DFT results

Compound, Symmetry, System, Theory, Remark, Relative reduction in κph (300 K) [%], Additional thermal resistivity at 300 K [m K/kW]
cubic indium oxide, -, "indium-site gold, indium site of S6 point symmetry, charge q = +2, scattering from mobile carriers omitted, [defect] = 1 × 10²⁶ m⁻³", r2SCAN + T-matrix and Boltzmann transport, this method missed its lab check on dopants that give free carriers; the defect's scattering is probably a little low, 9.2, 7.6
wurtzite GaN, P63mc, "K on Ga's site, charge -2, no free-carrier scattering, 1e20 defects/cm³, averaged over directions", r2SCAN + T-matrix and Boltzmann transport, this method missed its lab check on dopants that give free carriers; the defect's scattering is probably a little low, 61, 6.4